SevenNet-l3i5 (machine-learned potential) gives Zr2InC MAX phase a volume per atom of 18.7 Å³ per atom.

optB88-vdW gives hexagonal Nb5Si3 (under an applied pressure of 2 GPa) a DOS within ~0.4 eV of E_F of 0.703 states/eV per atom.